{"compound": "Nd3MoCr2B12", "space_group": "C2/m", "system": "(010) surface", "method": "r2SCAN", "E_vac − E_F [eV]": 2.73}
{"compound": "FeSb2", "space_group": "Pnnm", "system": "(001) surface", "method": "r2SCAN", "E_vac − E_F [eV]": 4.44}
{"compound": "Sc₄Se₃S₂", "space_group": "C2/m", "system": "(101) surface plane", "method": "r2SCAN+rVV10", "E_vac − E_F [eV]": 3.60}
{"compound": "Zn₂Pd₅", "space_group": "I4/mmm", "system": "(105) surface plane", "method": "LDA", "E_vac − E_F [eV]": 5.15}
{"compound": "TiNbN2", "space_group": "P63/mmc", "system": "(10-13) surface", "method": "r2SCAN", "E_vac − E_F [eV]": 3.30}
{"compound": "SnNb₂Hf", "space_group": "P4₂/mmc", "system": "(001) surface plane", "method": "PBEsol", "E_vac − E_F [eV]": 3.71}
{"compound": "h-W₂N₃", "system": "(0001) surface plane", "method": "r2SCAN", "E_vac − E_F [eV]": 7.16}
{"compound": "Al₃Pd₄Mg", "space_group": "I4/mmm", "system": "(100) surface plane", "method": "r2SCAN", "E_vac − E_F [eV]": 4.61}
{"compound": "Bi₂Hg₅", "space_group": "R3̄m", "system": "(112̄3) surface plane", "method": "r2SCAN+rVV10", "E_vac − E_F [eV]": 4.20}
{"compound": "In₂GeTe₃", "space_group": "Immm", "system": "(010) surface plane", "method": "r2SCAN", "E_vac − E_F [eV]": 4.35}
{"compound": "AlMn₂B₂ MAB phase", "space_group": "Cmmm", "system": "(111) surface plane", "method": "PBEsol", "E_vac − E_F [eV]": 4.96}
{"compound": "V₂BN", "space_group": "Cmcm", "system": "(010) surface plane", "method": "r2SCAN", "E_vac − E_F [eV]": 3.49}
{"compound": "AgCs₃", "space_group": "Cmcm", "system": "(010) surface plane", "method": "r2SCAN", "E_vac − E_F [eV]": 2.01}
{"compound": "FeCoGe2", "space_group": "P21", "system": "(100) surface", "method": "r2SCAN", "E_vac − E_F [eV]": 4.56}
{"compound": "Ni₂LaP₂", "space_group": "I4/mmm", "system": "(101) surface plane, no spin", "method": "r2SCAN", "E_vac − E_F [eV]": 4.52}
{"compound": "W2Be2C3", "space_group": "P63/mmc", "system": "(0001) surface", "method": "r2SCAN", "E_vac − E_F [eV]": 3.43}
{"compound": "Mo₂VC₂", "space_group": "R3̄m", "system": "(011̄8) surface plane", "method": "r2SCAN", "E_vac − E_F [eV]": 4.15}
{"compound": "MnFeSi2", "space_group": "Fm-3m", "system": "(331) surface", "method": "r2SCAN", "E_vac − E_F [eV]": 4.33}
{"compound": "TaB", "space_group": "I41/amd", "system": "(116) surface", "experiment": "TaB (Cmcm): work function 2.89 eV", "method": "r2SCAN", "E_vac − E_F [eV]": 3.71}
{"compound": "Zn₇Cu₁₁Pd₂", "space_group": "I4/mmm", "system": "(116) surface plane", "method": "r2SCAN", "E_vac − E_F [eV]": 4.62}
{"compound": "Sc3HfTe4", "space_group": "P-3m1", "system": "(10-13) surface", "method": "r2SCAN", "E_vac − E_F [eV]": 3.50}
{"compound": "Sn₂CdCu₅Te₄Se₄", "space_group": "P4̄2m", "system": "(101) surface plane", "method": "PBEsol", "E_vac − E_F [eV]": 4.95}
{"compound": "InCd", "space_group": "P4/mmm", "system": "(201) surface plane", "method": "r2SCAN+rVV10", "E_vac − E_F [eV]": 3.98}
{"compound": "CuSi2", "space_group": "Fm-3m", "system": "(100) surface", "method": "r2SCAN", "E_vac − E_F [eV]": 4.47}